We ran r2SCAN+D3(BJ) on HfZrSn2S8 [Pm, no. 6] and found that its hole effective mass mh* harmonically averaged over directions is 0.794 m₀.
When the (110) surface plane of GeSi3 [Cmcm, no. 63] (H-passivated thin film, t = 12.7 Å) is calculated with PBEsol, the electron affinity is 3.82 eV.
When Si6Ge3CSn2 [Cm] is calculated with RPBE (remark: doubtful: it includes the strain energy of another functional's geometry), the excess enthalpy over a mechanical mixture of Cm Si3Ge2Sn and Cm Si3C2Sn is 55.98 meV/atom.
When the (001) surface plane of ScAlN2 [I41/amd, no. 141] (film 6.3 angstroms in thickness) is calculated with rev-vdW-DF2, the ionization potential (IP) is 4.03 eV.
When the (100) surface of ε-Ag3Sn [Pmmn] (9.5 Å film) is calculated with PBE+D3, the work function is 4.44 eV.
We ran r²SCAN on the (010) surface plane of HgZn5Te6 [Cm, no. 8] (film 19.5 angstroms in thickness) and found that its computed energy band gap is 1.55 eV.
When an ultrathin sheet of Sb4Te3S3 is calculated with LDA, the E_mix (reference: Sb2Te3 and Sb2S3 sheets of the same type) is 29.64 meV/atom.
We ran LDA on an ultrathin sheet of BiSbTe3 (+3% in-plane biaxial strain) and found that its ionization potential (IP) is 5.48 eV.
We ran HSE06@PBE on the (11-20) surface of InGaAl2P4 [P3m1] (9.8 Å film) and found that its ionization potential (IP) is 5.91 eV.
In the lab, bulk PbO (massicot (β), Pbcm) shows a band gap of 2.8 eV (approximate value). We ran PBE0@PBE on an ultrathin sheet of massicot (PbO) (3-layer stack) and found that its computed energy band gap is 3.92 eV.
We ran PBE on the (110) surface plane of Ca3BN3 [P4/mmm, no. 123] (film 12.6 angstroms in thickness) and found that its computed Eg^dir is 0.738 eV.
We ran revPBE on Hf2Sn2S3TeSe4 [Pm] and found that its computed energy band gap is 0.00 eV.
When the (11-20) surface plane of GeSi5 [P3m1, no. 156] (H-passivated thin film, t = 7.8 Å) is calculated with HSE06@PBE, the electron affinity is 3.24 eV.
When GeC5 [P3m1, no. 156] is calculated with SCAN, the computed Eg^dir is 2.976 eV.
We ran LDA on the (100) surface of ScCu3 [I4/mmm] (7.9 Å film) and found that its N(E) within ~0.2 eV of EF is 0.610 states/eV per atom.
We ran r²SCAN on a neutral cadmium vacancy (3-fold site) in RbCd4As3 [R-3m, no. 166] (calculated in a cell of 32 atoms) and found that its N(E) within ~0.4 eV of EF is 0.224 states/eV per atom.